DFT results

## Th3CdC (Pm-3m)
r²SCAN, from the optical spectrum results
ωp,intra: 4.38 eV

## tetragonal Ni3GaAl3Si2 (I-4m2, No. 119)
r²SCAN, from the optical spectrum results
ωp,intra: 6.91 eV

## tetragonal Ru2GaAl2 (I4/mmm, No. 139), wavelength: 633, thickness: 10
r²SCAN, from the optical spectrum results
ωp,intra: 4.30 eV

## tetragonal BaCd2In2 (I4/mmm, No. 139)
r²SCAN, from the optical spectrum results
ωp,intra: 5.48 eV